compound & space group & system & functional & remark & result \\
\hline
Hf$_2$Zr$_2$C$_3$N & R$\bar{3}$m & biaxially strained by +0.5% in the (0001) plane & r2SCAN & - & average DOS within approximately ±0.2 eV of the Fermi level 0.136 states/eV per atom; energy difference ΔE with respect to the unstrained lattice 0.989 meV atom⁻¹; average in-plane normal stress (+ tensile, − compressive) 2.696 GPa \\
MgSnAs$_2$ (magnesium tin arsenide) & R3m & uniaxially strained by +3% along [0001] & LDA & doubtful & average DOS within approximately ±0.2 eV of the Fermi level 0.117 states/eV per atom \\
W-Mo compound W$_2$Mo & P$\bar{3}$m1 & biaxially strained by -0.75% in the (0001) plane & AM05 & - & average DOS within approximately ±0.2 eV of the Fermi level 0.486 states/eV per atom; ⟨v$_F$⟩ 8.095 10⁵ m/s \\
fcc Cd & - & - & PBEsol & - & average DOS within approximately ±0.2 eV of the Fermi level 0.376 states/eV per atom; elastic constant C$_{11}$ 86.43 GPa; elastic constant C$_{12}$ 46.71 GPa; elastic constant C$_{44}$ -0.57 GPa \\
hexagonal Co$_2$Ge & - & - & LDA & - & average DOS within approximately ±0.2 eV of the Fermi level 1.077 states/eV per atom \\
ZrSeTe & - & 2D sheet, strained -1.5% along both in-plane axes & vdW-DF-cx & - & average DOS within approximately ±0.2 eV of the Fermi level 0.280 states/eV per atom; energy difference ΔE with respect to the unstrained lattice 4.461 meV atom⁻¹; avg. in-plane σ$_{2D}$ (tension > 0) -1.015 N/m \\
NiAs-type MoN & - & under +3% shear between [0001] and [11$\bar{2}$0] & PBE & doubtful: the run may have ended in a false, metastable or unconverged electronic or spin state & average DOS within approximately ±0.2 eV of the Fermi level 0.473 states/eV per atom; ⟨v$_F$⟩ 7.763 10⁵ m/s \\
Sr$_2$MnFeO$_6$ (strontium manganese iron oxide) & P4/mmm & - & PBEsol & - & average DOS within approximately ±0.2 eV of the Fermi level 0.275 states/eV per atom; spin polarization near the Fermi level 32.24 %; G$_{Hill}$ 106.8 GPa; E$_{VRH}$ 264.4 GPa; elastic constant C$_{11}$ 301.1 GPa; elastic constant C$_{12}$ 100.7 GPa \\
Sn$_2$GeSi & Pmm2 & +2% biaxial strain parallel to (001), zero out-of-plane strain & LDA & doubtful & average DOS within approximately ±0.2 eV of the Fermi level 0.076 states/eV per atom \\
Hf$_3$Zr$_2$N$_5$ (hafnium zirconium nitride) & C2/m & biaxially strained by +1.5% in the (001) plane & PBEsol & - & average DOS within approximately ±0.2 eV of the Fermi level 0.338 states/eV per atom \\
Te & Pm$\bar{3}$m & ε = -3% along [110], all other strain components zero & PBEsol & - & average DOS within approximately ±0.2 eV of the Fermi level 0.546 states/eV per atom; ⟨v$_F$⟩ 15.71 10⁵ m/s; axial stress under uniaxial loading (tensile positive) -2.258 GPa \\
HfNbN$_2$ (hafnium niobium nitride) & P$\bar{6}$m2 & - & LAK & - & average DOS within approximately ±0.2 eV of the Fermi level 0.486 states/eV per atom; ⟨v$_F$⟩ 5.556 10⁵ m/s \\